Sc6CSe3S2 (No. 12) | DFT-r2SCAN | second-order elastic constant C11: 183 GPa | second-order elastic constant C12: 47.9 GPa | second-order elastic constant C13: 61.7 GPa | second-order elastic constant C22: 181 GPa | second-order elastic constant C23: 60.0 GPa | second-order elastic constant C33: 180 GPa
V4C3 (No. 65) | DFT-r2SCAN | second-order elastic constant C11: 429 GPa | second-order elastic constant C12: 155 GPa | second-order elastic constant C13: 153 GPa | second-order elastic constant C22: 557 GPa | second-order elastic constant C23: 107 GPa | second-order elastic constant C33: 504 GPa
BaAg2S2 (No. 139) | DFT-r2SCAN | second-order elastic constant C11: 106 GPa | second-order elastic constant C12: 35.2 GPa | second-order elastic constant C13: 40.1 GPa | second-order elastic constant C33: 97.3 GPa | second-order elastic constant C44: 16.6 GPa | second-order elastic constant C66: 24.3 GPa
CaSnO3 (calcium metastannate) (No. 15) | DFT-r2SCAN | second-order elastic constant C11: 271 GPa | second-order elastic constant C12: 92.1 GPa | second-order elastic constant C13: 145 GPa | second-order elastic constant C22: 285 GPa | second-order elastic constant C23: 108 GPa | second-order elastic constant C33: 263 GPa
simple cubic elemental bismuth | r²SCAN+rVV10 | second-order elastic constant C11: 135 GPa | second-order elastic constant C12: 13.6 GPa | second-order elastic constant C44: 7.8 GPa
Na3B6O10Cl (No. 19) | DFT-r2SCAN | second-order elastic constant C11: 45.8 GPa | second-order elastic constant C12: 43.4 GPa | second-order elastic constant C13: 9.1 GPa | second-order elastic constant C22: 115 GPa | second-order elastic constant C23: 12.5 GPa | second-order elastic constant C33: 140 GPa
AlCrSe3 (No. 36) | r²SCAN+rVV10 | second-order elastic constant C44: 6.5 GPa | second-order elastic constant C55: 39.5 GPa | second-order elastic constant C66: 14.9 GPa
Cu5Ge (R32) | DFT-r2SCAN | second-order elastic constant C11: 203 GPa | second-order elastic constant C12: 143 GPa | second-order elastic constant C13: 103 GPa | second-order elastic constant C33: 260 GPa | second-order elastic constant C44: 50.7 GPa | second-order elastic constant C14: -2.0 GPa
Sr6As3N (No. 14) | r²SCAN+rVV10 | second-order elastic constant C46: -3.2 GPa
C10H8B2N4F4 (No. 12) | r²SCAN+rVV10 | second-order elastic constant C11: 65.2 GPa | second-order elastic constant C12: -0.8 GPa | second-order elastic constant C13: 5.6 GPa | second-order elastic constant C22: 26.2 GPa | second-order elastic constant C23: 10.9 GPa | second-order elastic constant C33: 32.0 GPa
Cu7Ag (Cmmm) | DFT-r2SCAN | second-order elastic constant C44: 77.8 GPa | second-order elastic constant C55: 83.0 GPa | second-order elastic constant C66: 24.1 GPa
MoPt2Ge2Si (No. 26) | DFT-r2SCAN | second-order elastic constant C44: 59.9 GPa | second-order elastic constant C55: 103 GPa | second-order elastic constant C66: 107 GPa
Zn2FeWO6 (No. 1) | r²SCAN+U | second-order elastic constant C24: 2.3 GPa | second-order elastic constant C25: -5.3 GPa | second-order elastic constant C26: 2.3 GPa | second-order elastic constant C34: -0.2 GPa | second-order elastic constant C35: -8.7 GPa | second-order elastic constant C36: -3.3 GPa
ZnGaSnSb3 (Imm2) | r²SCAN+rVV10 | second-order elastic constant C11: 95.3 GPa | second-order elastic constant C12: 21.3 GPa | second-order elastic constant C13: 38.0 GPa | second-order elastic constant C22: 92.8 GPa | second-order elastic constant C23: 39.4 GPa | second-order elastic constant C33: 76.3 GPa
PbSn3Te4 (No. 65) | r²SCAN+rVV10 | second-order elastic constant C44: 17.7 GPa | second-order elastic constant C55: 65.0 GPa | second-order elastic constant C66: 17.4 GPa
MgMnB2O5 (P-1) | r²SCAN+U | second-order elastic constant C45: -14.1 GPa | second-order elastic constant C46: 8.8 GPa | second-order elastic constant C56: -8.4 GPa